Computed values

- an antiparallel bilayer of Bi2SeTe2 sliding from AbCaB CbAcB to AbCaB AcBaC stacking, sites lettered from the bottom, anions in capitals: DFT (LDA) (remark: not checked against measurements) Frenkel-Kontorova shear soliton energy 0.989 eV/nm, γ$_{DW}$ (tensile, Frenkel-Kontorova) 1.622 eV/nm, tensile domain wall width (Frenkel-Kontorova model) 4.93 nm
- a bilayer of PtSSe (S-Pt-Se from the bottom) on PtSSe (Se-Pt-S from the bottom) sliding from AcB CaB to AcB AbC stacking, sites lettered from the bottom, anions in capitals: r2SCAN+rVV10 (remark: not checked against measurements) Frenkel-Kontorova shear soliton energy 0.947 eV/nm, γ$_{DW}$ (tensile, Frenkel-Kontorova) 1.569 eV/nm, tensile domain wall width (Frenkel-Kontorova model) 5.02 nm
- parallel bilayer WSi$_2$N$_4$, AbBcBbA BcCaCcB → AbBcBbA CaAbAaC sliding, at 2 GPa vertical pressure, sites listed from the bottom up, capitals for anions: optB86b-vdW (remark: not checked against measurements) Frenkel-Kontorova shear soliton energy 1.996 eV/nm, γ$_{DW}$ (tensile, Frenkel-Kontorova) 3.328 eV/nm, tensile domain wall width (Frenkel-Kontorova model) 9.73 nm
- a bilayer of WSSe (Se-W-S from the bottom) on WSSe (S-W-Se from the bottom) sliding from AbA BcB to AbA CaC stacking, under a vertical pressure of 4 GPa, sites lettered from the bottom, anions in capitals: r2SCAN+rVV10 (remark: not checked against measurements) Frenkel-Kontorova shear soliton energy 1.437 eV/nm, γ$_{DW}$ (tensile, Frenkel-Kontorova) 2.282 eV/nm, tensile domain wall width (Frenkel-Kontorova model) 4.61 nm